Calculated properties

When tetragonal BiOCl(001) deposited on chalcopyrite MgGeP₂(001), lattice match 2 is calculated with r2SCAN+rVV10 with HSE06 band edges, the valence band offset ΔEv (positive if lower in MgGeP₂) is -2.27 eV and the conduction band offset ΔEc (positive if lower in MgGeP₂) is -0.993 eV.
When cubic Y₂Ti₂O₇(110) deposited on cubic Ge(110) is calculated with r2SCAN+rVV10 with HSE06 band edges, the valence band offset ΔEv (positive if lower in Ge) is -3.68 eV and the conduction band offset ΔEc (positive if lower in Ge) is 0.151 eV.
We ran r2SCAN+rVV10 with HSE06 band edges on Pnma CaTiO3(010) on I41/a SrWO4(001) and found that its valence band offset ΔEv (positive if lower in SrWO₄) is 1.53 eV and its conduction band offset ΔEc (positive if lower in SrWO₄) is -0.495 eV.
We ran r2SCAN+rVV10 with HSE06 band edges on 4H SiC(0001)A deposited on cubic BP(111)B and found that its valence band offset ΔEv (positive if lower in BP) is -1.97 eV and its conduction band offset ΔEc (positive if lower in BP) is -0.775 eV.
We ran r2SCAN+rVV10 with HSE06 band edges on cubic LiCl(100) deposited on cubic GaP(110), lattice match 2 and found that its valence band offset ΔEv (positive if lower in GaP) is -2.97 eV and its conduction band offset ΔEc (positive if lower in GaP) is 2.71 eV.
When hexagonal CdSe(10-10) deposited on hexagonal CdS(10-10) is calculated with r2SCAN+rVV10 with HSE06 band edges, the valence band offset ΔEv (positive if lower in CdS) is 0.621 eV and the conduction band offset ΔEc (positive if lower in CdS) is -0.113 eV.
We ran r2SCAN+rVV10 with HSE06 band edges on tetragonal CaMoO₄(001) deposited on tetragonal K₂PdCl₄(001) and found that its valence band offset ΔEv (positive if lower in K₂PdCl₄) is -3.32 eV and its conduction band offset ΔEc (positive if lower in K₂PdCl₄) is -1.55 eV.
We ran r2SCAN+rVV10 with HSE06 band edges on tetragonal ZnF₂(101) deposited on orthorhombic As₂SO₆(001) and found that its valence band offset ΔEv (positive if lower in As₂SO₆) is -1.09 eV and its conduction band offset ΔEc (positive if lower in As₂SO₆) is -0.653 eV.
When cubic Li₃Sb(100) deposited on cubic RbI(100) is calculated with r2SCAN+rVV10 with HSE06 band edges, the valence band offset ΔEv (positive if lower in RbI) is 3.71 eV and the conduction band offset ΔEc (positive if lower in RbI) is 0.135 eV.
When fluorite CaF₂(110) deposited on cubic InAs(110) is calculated with r2SCAN+rVV10 with HSE06 band edges, the valence band offset ΔEv (positive if lower in InAs) is -4.76 eV and the conduction band offset ΔEc (positive if lower in InAs) is 4.44 eV.
We ran r2SCAN+rVV10 with HSE06 band edges on hexagonal PrBr₃(10-10) deposited on hexagonal MoSe₂(0001) (remark: 4f levels left out) and found that its valence band offset ΔEv (positive if lower in MoSe₂) is -2.33 eV and its conduction band offset ΔEc (positive if lower in MoSe₂) is 0.575 eV.
When rhombohedral Ge₄As₂Te₇(0001) deposited on rhombohedral MgB₉N(10-11) is calculated with r2SCAN+rVV10 with HSE06 band edges, the valence band offset ΔEv (positive if lower in MgB₉N) is 0.944 eV.